First-principles data

ordered Cd$_{0.5}$Zn$_{0.5}$As$_2$ (space group F222), carriers: holes, per-atom: 0.1
functional: r2SCAN meta-GGA
r2SCAN-calculated critical temperature for superconductivity at a hole doping level of 0.1 per atom: 12.7 K
r2SCAN superconducting transition temperature from anisotropic theory with 0.1 holes per atom: 12.8 K
r2SCAN λ$_{ep}$ at a hole doping of 0.1 h⁺/atom: 1.41
r2SCAN ω$_{ln}$ for hole doping of 0.1 per atom: 9.3 meV

HgCdP4 (space group Pc), carriers: holes, per-atom: 0.1
functional: r2SCAN meta-GGA
r2SCAN-calculated critical temperature for superconductivity at a hole doping level of 0.1 per atom: 16.5 K
r2SCAN superconducting transition temperature from anisotropic theory with 0.1 holes per atom: 17.4 K
r2SCAN λ$_{ep}$ at a hole doping of 0.1 h⁺/atom: 1.41
r2SCAN ω$_{ln}$ for hole doping of 0.1 per atom: 11.7 meV